Crystal; Symmetry; System; Method; Remark; Electron affinity (EA) [eV]
orthorhombic europium(II) hydride; No. 62; (010)-oriented surface, 5.4 Å film; PBEsol; -; 1.59
monoclinic KNaSe2Zn; No. 15; (001)-oriented surface, 5.4 Å film; LDA; -; 2.50
monoclinic CdMgSeTe; No. 9; (010)-oriented surface, 13.2 Å film; r2SCAN; -; 3.68
trigonal BaBi2Zn2; No. 164; (10-11)-oriented surface, 7.2 Å film; optPBE-vdW; -; 3.68
indium(II) iodide; -; (001) thin film, about 11 Å thick; PBEsol; -; 4.21
monoclinic BiCa2F; No. 14; (001)-oriented surface, 3.4 Å film; HSE06; -; 2.51
CsMgTlCl6; P312; (11-20) surface, 9.9 Å film; HLE16; -; 6.67
monoclinic Al3As2InP2; No. 8; (010)-oriented surface, 8.0 Å film; HSE06; -; 3.97
Sr2Nb2O7; C2/m; (110) surface, 11.2 Å film; r2SCAN+D3(BJ); -; 1.89
monoclinic K2Sn3Te5; No. 12; (010)-oriented surface, 9.0 Å film; PBEsol; -; 4.31
W2SeTe3; P2/m; sheet, 4 layers; rVV10; -; 3.80
silicon phosphide; -; freestanding sheet; TASK; -; 3.75
trigonal BaO6RuV; No. 149; (11-20)-oriented surface, 10.2 Å film; r2SCAN+D3(BJ)-ATM; not the ground state; 4.79
orthorhombic BeCd2O3; No. 36; (110)-oriented surface, 10.0 Å film; r2SCAN; -; 4.87
orthorhombic Bi2Se2Te; No. 71; (100)-oriented surface, 8.5 Å film; HSE12s; -; 4.08
trigonal CrI6LiRb2; No. 164; (10-10)-oriented surface, 20.5 Å film; r2SCAN; -; 4.15
Te2Se; P63mc; sheet, 2 layers; rVV10; doubtful; 5.51
trigonal CaCu2MgP2; No. 164; (11-20)-oriented surface, 3.9 Å film; r2SCAN; -; 3.46
BaCoTe2O8; C2/m; (100) surface, 4.2 Å film; r2SCAN; -; 6.18
trigonal F6MgZn2; No. 162; (10-10)-oriented surface, 13.3 Å film; HSE06; -; 2.58
orthorhombic germania; No. 62; (100)-oriented surface, 4.8 Å film; TASK; -; 3.33
NaRhSe2; R-3m; (11-20) surface, 7.6 Å film; r2SCAN; -; 4.14
rhombohedral AgOSeY; No. 166; (11-20)-oriented surface, 3.9 Å film; r2SCAN; -; 3.76
InGa2P2Sb; Imm2; (010) surface, 8.2 Å film; PBEsol; -; 4.15
Ca2Au2PSb; P3m1; (11-20) surface, 6.7 Å film; HSE12s; doubtful: this k-mesh is coarse for a metal; 3.06
orthorhombic InPoRb; No. 63; (001)-oriented surface, 8.3 Å film; TM; -; 2.83
monoclinic S3SeSn2; No. 12; freestanding sheet, 2 layers; r2SCAN; -; 5.15
MgCd3S3Se; Cm; (010) surface, 4.1 Å film; PBEsol; -; 3.75
orthorhombic cesium tin fluoride; No. 62; (010)-oriented surface, 9.0 Å film; HISS+SOC; -; 0.97
HfPtS3Se; -; freestanding sheet; HSE06; doubtful; 4.99
Cd4ZnS5; R3m; (11-20) surface, 4.0 Å film; PBEsol; -; 3.83
I4TiZr; -; neutral Zr vacancy in a sheet, 36-atom cell; r2SCAN+D3(BJ)-ATM; -; 3.93